ωB97M-V//r2SCAN+rVV10 predicts that the reaction O-H* + LaCp3 → O-La(C5H5)2* + CpH (LaCp3 = tris(cyclopentadienyl)lanthanum) on amorphous HfO2 with 6.7×10¹⁴ OH/cm² (supercell area of 1.19 nm²) (remark: not checked against measurements; one patch of a glass that a learned potential made) has an E(adsorbed products) − E(separated reactants) of -1.94 eV, an overall energy change of reaction from isolated reactants to isolated products of -1.38 eV and an energy of desorption of the volatile product of 0.56 eV. transition-state theory on r2SCAN+rVV10 gives the reaction [C6H6N]* + Mo(cht)(CO)3 → [C6H6N]Mo(cht)(CO)2* + CO (Mo(cht)(CO)3 = tricarbonyl(cycloheptatriene)molybdenum) at a full inhibitor layer of aniline (bound by aniline → C6H6N* + ½ H2; 4.5 per nm²) on bare TiN(100) (1.78 nm² cell, gas at 10 Pa) (remark: not checked against measurements; from a constrained structure, not a true saddle; with estimated vibrations) a log₁₀ of the Arrhenius prefactor for the surface reaction starting from the adsorbed state, in s⁻¹, at 250 °C of 10.8 and a log10 of the first-order rate constant for reaction of the adsorbed species, in s⁻¹, at 250 °C of -37.2.